Computed values

| compound | space group | system | functional | remark | result |
|---|---|---|---|---|---|
| Zr63Ni | Im-3m, #229 | no spin | DFT (r2SCAN) | - | cell volume per atom 23.0 Å³ per atom |
| UNi6Ge4 | P-6m2, #187 | (10-10) surface | DFT (r2SCAN) | - | F adsorption energy (r2SCAN) -1.197 eV |
| In31RhTe16S32 | P1, #1 | - | r2SCAN+rVV10 | the magnetic order is undecided | maximum local moment m_max 0.90 Bohr magnetons; saturation magnetic polarisation Js 0.01 T; energy of the lowest non-ferromagnetic order relative to the ferromagnetic state 0.0 meV per magnetic atom |
| Hf4Co2Cd5 | P2/m, #10 | N interstitial | DFT (r2SCAN) | - | single-atom nitrogen binding energy in the host 1.87 eV; effective volume of one added nitrogen atom 8.0 Å^3; ΔM_tot of the cell on adding one N atom 0.00 Bohr magnetons |